CH3CHCH3(ads) → CH3CCH3(ads) + H(ads) on Al-terminated NiAl(100) / RPBE//rev-vdW-DF2 (remark: not checked against measurements) / surface reaction energy ΔE, each adsorbate in its own cell: 0.13 eV
Si(100)-(2×1):F with one F per dimer atom, etch step (*Si)2(*SiF)SiF + F2(g) → (*Si)2SiF2 + *SiF2 (F2 breaking the Si-Si dimer bond; doped with P; P in place of a subsurface Si, two bonds from the site), computational cell spanning 1.18 nm² in the surface plane / rev-vdW-DF2//r2SCAN+rVV10 (remark: not checked against measurements; a state is metallic, and so sensitive to the k-mesh; for very heavy doping, and the dopant's effect is uncertain by about 0.1 eV) / energy of reaction (infinitely separated reactants to product): -7.85 eV
splitting of surface-bound CH3OH into surface-bound CH2OH and H on the iridium (111) surface already carrying 1.9 cyclopentadienyl ligands per square nanometer, 1.61 nm² of surface per periodic cell / rev-vdW-DF2 (remark: not checked against measurements; the layer has a lower arrangement that the search missed) / surface reaction energy ΔE, each adsorbate in its own cell: -0.23 eV
reaction RhCp(CO)2* → Rh(CO)2* + (Cp)* on Rh(100) / rev-vdW-DF2 (remark: this method puts whole depositions too far uphill; an adsorbate's ring lies on the surface, and has nearly left its metal) / surface reaction energy ΔE, each adsorbate in its own cell: -0.82 eV